DFT results

r²SCAN gives Ca2Pd2Pt2As3 (I-4m2) a mean Bader basin volume (Ca) of 13.6 Å³, a mean Bader basin volume (Pd) of 19.3 Å³, a mean Bader basin volume (Pt) of 27.0 Å³ and a mean Bader basin volume (As) of 19.2 Å³.

r²SCAN gives NiSiTe (Pca2_1, No. 29) a mean Bader basin volume (Ni) of 13.6 Å³, a mean Bader basin volume (Si) of 15.1 Å³ and a mean Bader basin volume (Te) of 24.3 Å³.

r2SCAN+rVV10 predicts that InGaBr3 (P2_1/c, No. 14) has a mean Bader basin volume (In) of 30.6 Å³, a mean Bader basin volume (Ga) of 15.7 Å³ and a mean Bader basin volume (Br) of 38.4 Å³.

r2SCAN+rVV10 gives CsK2As (Fm-3m) a mean Bader basin volume (Cs) of 37.5 Å³, a mean Bader basin volume (K) of 22.0 Å³ and a mean Bader basin volume (As) of 55.5 Å³.

r²SCAN predicts that Ba4ZnSi3 (Pmm2, No. 25) has a mean Bader basin volume (Ba) of 32.3 Å³, a mean Bader basin volume (Zn) of 31.4 Å³ and a mean Bader basin volume (Si) of 34.4 Å³.

r²SCAN gives Y2Mo4Cu3C3 (C2/c, No. 15) a mean Bader basin volume (Y) of 14.2 Å³, a mean Bader basin volume (Mo) of 14.6 Å³, a mean Bader basin volume (Cu) of 16.9 Å³ and a mean Bader basin volume (C) of 10.8 Å³.

r²SCAN gives NbCoB (Pnma, No. 62) a mean Bader basin volume (Nb) of 12.0 Å³, a mean Bader basin volume (Co) of 10.8 Å³ and a mean Bader basin volume (B) of 9.7 Å³.

r2SCAN+rVV10 gives Ba6AgP2 (P-31m, No. 162) a mean Bader basin volume (Ba) of 42.8 Å³, a mean Bader basin volume (Ag) of 67.3 Å³ and a mean Bader basin volume (P) of 45.0 Å³.

r²SCAN predicts that Sc2FeAu (P4/mmm, No. 123) has a mean Bader basin volume (Sc) of 11.2 Å³, a mean Bader basin volume (Fe) of 21.9 Å³ and a mean Bader basin volume (Au) of 26.9 Å³.

r2SCAN+U gives iron(III) arsenate (P6_422, No. 181) a mean Bader basin volume (Fe) of 10.0 Å³, a mean Bader basin volume (As) of 7.9 Å³ and a mean Bader basin volume (O) of 20.1 Å³.

r²SCAN predicts that Sr4ScIn5 (P4/mmm, No. 123) has a mean Bader basin volume (Sr) of 21.5 Å³, a mean Bader basin volume (Sc) of 14.7 Å³ and a mean Bader basin volume (In) of 41.4 Å³.

r²SCAN gives MgZrIn2 (Cmmm, No. 65) a mean Bader basin volume (Mg) of 7.7 Å³, a mean Bader basin volume (Zr) of 19.8 Å³ and a mean Bader basin volume (In) of 30.2 Å³.